First-principles data

crystal & symmetry & case & theory & remark & nearest-neighbour Ni–O distance, charge state -1 [Å] & off-centre displacement of the Ni atom at charge -1 [Å] & nearest-neighbour Ni–O distance, charge state -2 [Å] & off-centre displacement of the Ni atom at charge -2 [Å] \\
\hline
alpha-quartz GeO2 & P3121 & Ni on Ge's site & DFT-r2SCAN & this charge state isn't settled & 1.82 & 0.03 & 1.88 & 0.22 \\